1. NiPt3 in Pmm2: DFT (r2SCAN) ħω_p 5.92 eV, Fermi velocity vF (rms) 4.10 ×10⁵ m/s, ρ0λ product 6.79 ×10⁻¹⁶ Ω m², ħω_p,min 4.68 eV, largest intraband plasma frequency 7.04 eV, resistivity scaling figure of merit ρλ for the best axis 5.03 ×10⁻¹⁶ Ω m²
2. InGa8Al2 in C2/m: DFT (r2SCAN) average volume per atom 19.7 Å^3/atom
3. AlPt3 in Pm-3m: DFT (r2SCAN) (remark: metallic, and in good metals electrons carry most of the heat) B/G 2.47, P-wave velocity VP 4.70 km/s, transverse acoustic velocity 2.41 km/s, Debye-averaged speed of sound 2.70 km/s, θD 328 K, minimum phonon thermal conductivity 0.88 W/m·K
4. Ga3Pt2Sc2Si in Cm: DFT (r2SCAN) C46 1.5 GPa